First-principles data

Compound & Symmetry & Case & Functional & Mean outward shift of the defect site's first shell of neighbours [Å] & Largest shift of a host atom [Å] \\
\hline
NaLiNb$_{2}$O$_{6}$ & R3 & neutral Li on the Nb site (site 1 of 2), 40 atoms per supercell & LDA & 0.175 & 0.303 \\